Calculated properties

cyclo[CH₂CH₂CH₂CH₂CH]* → cyclo[CH₂CH₂CH₂CHCH]* + H* on the Al-terminated (10-11) surface of Ni₂Al₃ / optB88-vdW//rev-vdW-DF2 (remark: not checked against measurements) / reaction energy (each species adsorbed separately): -0.31 eV